Simulation summary

When SiHMe3 adsorbed on bare θ-TaN(0001), ending in Ta (intact molecule, surface coverage 1.12 nm^-2) is calculated with vdW-DF2 (remark: the surface is metastable, as it has a lower form; at best metastable, as a reacted form is lower in r2SCAN+rVV10), the shortest interfacial H-Ta bond, adsorbate H to substrate Ta is 2.01 Å.